| Formula | Space group | Theory | Remark | Energy of mixing from BaSr3Zr2Ti2O12 and BaCa3Zr2Ti2O12 in the R3m structure [meV/atom] |
|---|---|---|---|---|
| BaSr2CaZr2Ti2O12 | R3m | HSE06 | doubtful: it includes the strain energy of another functional's geometry | 0.241 |